First-principles data

r2SCAN+rVV10//rev-vdW-DF2 gives the reaction AlF3* → AlF2* + F* on Ru(0001) (remark: the same calculation in rev-vdW-DF2 missed its lab check) a reaction barrier measured from the adsorbed reactant of 1.06 eV and an E<sub>TS</sub> relative to the gas-phase reactant of -0.92 eV. r²SCAN predicts that an O atom (neighbours Zn at 1.93 Å (which has 4 O), Ga at 1.95 Å (4 O), Zn at 2.11 Å (5 O), In at 2.22 Å (6 O); 3.79 Å from the defect) at interstitial H (charge -1; as H on metal; nearest metals Ga at 1.9 Å, In at 1.9 Å, Ga at 3.2 Å, Ga at 3.2 Å and Ga at 3.4 Å) in amorphous form of InGaZnO<sub>4</sub> (remark: not checked against measurements; a learned potential made the glass; usually not the lowest form at this charge; includes a lasting rearrangement of the glass; without the cell's charged background, about 0.2 eV higher per unit of positive charge; with the core hole its sign may differ) has an initial-state O 1s binding energy relative to the average for oxygen in the defect-free film of -0.45 eV and an O 1s binding energy shift without final-state effects, relative to the same atom in the absence of the defect of -0.66 eV. RPBE//rev-vdW-DF2 predicts that CHCCHCCH adsorbed on Mo(110) (remark: the same calculation in rev-vdW-DF2 missed its lab check) has a formation energy referenced to gas-phase CH<sub>4</sub> and H<sub>2</sub> of 5.10 eV. PBEsol on HSE06 geometries predicts that an O–Hf defect pair (O<sub>i</sub>–Hf<sub>Si</sub>) in α-quartz SiO<sub>2</sub> (P3<sub>2</sub>21) (charge -1, spin 1/2, about C1 symmetry, nucleus: Si with 4 O at 1.59 to 1.63 Å, 2.96 Å from the atom with the most spin) (remark: the isotropic part lacks core polarization) has a ²⁹Si isotropic hyperfine coupling constant of 1.35 MHz and a ²⁹Si anisotropic hyperfine parameter b (with A∥ = a + 2b) of -0.41 MHz. HSE06-D3(BJ)//r2SCAN+rVV10 gives the reaction AlCl3(g) → AlCl2* + Cl* (dissociative adsorption; AlCl2 goes to the Ga adatom and Cl to the Ga rest atom) at an adatom and the nearest rest atom (bare Ga and bare Ga) on clean (2×2)-reconstructed GaN(0001) with gallium adatoms (surface cell area 1.05 nm²) (remark: not checked against measurements) a pre-reaction adsorption energy, negative when bound of -2.81 eV. optB88-vdW//r2SCAN+rVV10 gives the reaction HfCl4 → HfCl3* + Cl* at a full inhibitor layer of (dimethylamino)trimethylsilane (bound by SiMe3(NMe2) + H* → SiC3H9* + C2H7N; 2.5 per nm²) on amorphous HfO<sub>2</sub> surface bearing 6.7 OH groups per nm² (1.19 nm² surface unit cell) (remark: not checked against measurements; one patch of a glass that a learned potential made) a ΔE<sub>rxn</sub> (separated reactants → adsorbed products) of -1.15 eV. HSE predicts that a C–Au defect pair (C<sub>i</sub>–Au<sub>Si</sub>) in Si-I (charge -2, spin 1/2, about Cs symmetry, nucleus: Au with 5 Si at 2.42 to 2.52 Å, part of the defect, 3.48 Å from the atom with the most spin) has a Voronoi spin population of the atom of 0.007 electrons, a p-projected spin magnetization within the atom's PAW sphere of 0.003 electrons and an integrated d spin density inside the atomic PAW sphere of 0.004 electrons. r²SCAN gives a Zn atom (bonded to 5 O; to 4 O without the defect; 3.91 Å from the defect) at an O vacancy (charge 0; the missing O was bonded to 2 In and 1 Zn; nearest metals In at 1.7 Å, Zn at 1.7 Å, In at 1.8 Å, Zn at 3.4 Å and Zn at 3.5 Å) in a-InZnO (In:Zn = 1:1) (remark: such values missed their lab check; a learned potential made the glass) a nuclear quadrupole coupling constant C_Q of ⁶⁷Zn of -33.4 MHz and an asymmetry η<sub>Q</sub> of the quadrupole coupling tensor of 0.54. binary-encounter-Bethe (BEB) theory on Hartree-Fock orbitals with an ωB97M-V threshold predicts that gaseous BaBr (name: barium monobromide) (remark: not checked against measurements; too low, as an outer core shell is left out) has a total ionization cross section at an incident electron energy of 50 eV of 11.0 Å², a total ionization cross section at an incident electron energy of 70 eV of 10.1 Å², a total ionization cross section at an incident electron energy of 100 eV of 8.76 Å², a total ionization cross section at an incident electron energy of 200 eV of 5.98 Å², a total ionization cross section at an incident electron energy of 500 eV of 3.14 Å² and a total ionization cross section at an incident electron energy of 1000 eV of 1.82 Å². binary-encounter-Bethe (BEB) theory on Hartree-Fock orbitals with an ωB97M-V threshold predicts that gaseous OsO3F2 (name: difluorotrioxoosmium) (remark: not checked against measurements; its ionization threshold is unsure; Hartree-Fock's electronic state may differ from DFT's) has a Maxwell-averaged electron ionisation rate coefficient ⟨σv⟩ at T<sub>e</sub> = 2 eV of 1.8e-17 m³/s, a Maxwell-averaged electron ionisation rate coefficient ⟨σv⟩ at T<sub>e</sub> = 3 eV of 3.1e-16 m³/s, a Maxwell-averaged electron ionisation rate coefficient ⟨σv⟩ at T<sub>e</sub> = 5 eV of 3.8e-15 m³/s and a Maxwell-averaged electron ionisation rate coefficient ⟨σv⟩ at T<sub>e</sub> = 10 eV of 3.3e-14 m³/s. transition-state theory on rev-vdW-DF2//r2SCAN+rVV10 gives the etch step (*N)SiF3 + HF(g) + NH3(g) → *NH + NH3(g) + SiF4(g) (HF breaking the last Si-N back bond, with NH3 as the proton's relay; once the site has reacted with 2 HF; the site also has a dative bond) on β-Si<sub>3</sub>N<sub>4</sub>(0001) passivated by 6.0 NH<sub>2</sub> and 6.0 NH per nm² (surface unit cell of 1.50 nm²) (remark: r2SCAN+rVV10 missed its lab check on barriers; the reference surface relaxed to a lower form) a log10 of the rate coefficient in s⁻¹ for crossing the activation barrier from the adsorbed state, 25 °C of -0.8, a log10 of the rate coefficient in s⁻¹ for crossing the activation barrier from the adsorbed state, 250 °C of 4.8 and a log10 of the rate coefficient in s⁻¹ for crossing the activation barrier from the adsorbed state, 600 °C of 7.7. RPBE ΔSCF on r2SCAN+rVV10 geometries gives a Cl atom (in C3H7ClSi; bonded to Si, and to Co of the surface) of reacted Si(nPr)Cl3 (split into C3H7ClSi (on Co) and 2 × Cl (on Co)) on clean Co(0001) surface (θ = 1.19 nm⁻²) (remark: not checked against measurements; other products may be lower) a core-level Cl 2p3/2 binding-energy shift (relative to Cl bonded to Si in gaseous Si(nPr)Cl3, after adding the adsorbate-free surface's work function) of -2.47 eV.